With r2SCAN+rVV10, we obtain for the etch step (*Si)GeH2F + H2O(g) → *SiH + GeH2F(OH)(g) (H2O breaking the last Ge-Si back bond) on Si(111) surface with each topmost Si atom bonded to one H atom (A_cell = 1.15 nm²) a change Δp in the outward component of the cell's electric dipole moment from the starting surface to the activated complex of 0.29 e Å, a Hirshfeld atomic charge q(Si) of the reacting atom at the TS of -0.08 e, a Hirshfeld atomic charge q(Ge) of the reacting atom at the TS of 0.48 e, a Hirshfeld atomic charge q(O) of the reacting atom at the TS of -0.17 e, a Hirshfeld atomic charge q(H) of the reacting atom at the TS of 0.06 e and a Δμ per cell along the outward normal (final minus initial surface, any gaseous product removed) of 0.12 e Å.
With r2SCAN+rVV10, we obtain for the etch step (*O)2SiF2 + CF4(g) → (*O)SiF3 + *OCF3 (CF4 breaking the Si-O back bond) on (0001) face of alpha-quartz SiO₂ bearing 9.7 fluorine atoms per square nanometer (A_cell = 1.44 nm²) a change Δp in the outward component of the cell's electric dipole moment from the starting surface to the activated complex of 0.78 e Å and a shift in the cell's outward dipole moment in the adsorbed-product state, referenced to the surface before the step of -0.05 e Å.